Simulation summary

With SevenNet-0 (machine-learned potential), we obtain for CuZn2AlTe4 (C2) a relative energy vs. I-42m ordering of -0.688 meV/atom.
With WC, we obtain for Ga4GeSb2Te (Fmm2) (ordered, space group Fmm2) (remark: doubtful: it includes the strain energy of another functional's geometry) a relative energy vs. I-42m ordering of 8.567 meV/atom.
Calculations on Cu2GaMnSe4 (C2) with CHGNet 0.3.0 (machine-learned potential) yield a relative energy vs. I-42m ordering of 0.208 meV/atom.
Calculations on ZnIn2SnP4 (Amm2) with vdW-DF2 (remark: doubtful: it includes the strain energy of another functional's geometry) yield a relative energy vs. I-42m ordering of 21.94 meV/atom.
With RPA@r2SCAN, we obtain for MnFe3N4 (Amm2) a relative energy vs. I-42m ordering of -4.535 meV/atom.
Calculations on CdHg3S4 (Pc) with rMS-RPBEl (remark: doubtful: it includes the strain energy of another functional's geometry) yield a relative energy vs. I-42m ordering of -0.351 meV/atom.
Calculations on NaZn2AlSe4 (Aem2) with DFT (LDA) (remark: doubtful: it includes the strain energy of another functional's geometry) yield a relative energy vs. I-42m ordering of 16.33 meV/atom.
With PET-OMat-S (machine-learned potential), we obtain for Cu2InAlSe4 (C2) a relative energy vs. I-42m ordering of 1.396 meV/atom.
With PET-OMat-S (machine-learned potential), we obtain for MgCd3Te4 (Pmm2) a relative energy vs. I-42m ordering of 0.149 meV/atom.
Calculations on Hg3ZnTe4 (Pc) with HSEsol (remark: doubtful: it includes the strain energy of another functional's geometry) yield a relative energy vs. I-42m ordering of 3.432 meV/atom.
With LC-ωPBE, we obtain for MgGa2SiAs4 (Aem2) (remark: doubtful: it includes the strain energy of another functional's geometry) a relative energy vs. I-42m ordering of 33.68 meV/atom.
With DFT-PBEsol, we obtain for BeCu2ZrS4 (Ama2) a relative energy vs. I-42m ordering of -36.28 meV/atom.
Calculations on Cu3AsS4 (Pc) with WC (remark: doubtful: it includes the strain energy of another functional's geometry) yield a relative energy vs. I-42m ordering of 45.64 meV/atom.
With B3LYP, we obtain for AgCuAl2Se4 (Amm2) (remark: doubtful: it includes the strain energy of another functional's geometry) a relative energy vs. I-42m ordering of 8.279 meV/atom.
With DFT-PBEsol, we obtain for SrCu2SiS4 (P-42c) a relative energy vs. I-42m ordering of 137.0 meV/atom and a directionally averaged hole effective mass (harmonic mean) of 1.490 m0.
With DFT (r2SCAN), we obtain for Ag2CdSnSe4 (I-4) a relative energy vs. I-42m ordering of -7.127 meV/atom.